DFT results

Within r²SCAN+rVV10, TlRhSn2S6 (space group Cmcm) is found to have a magnetization M of 0.00 μB/atom.
CsCrO3Cl (space group R3m) was studied in DFT (PBE), where its theoretical energy gap equals 2.80 eV.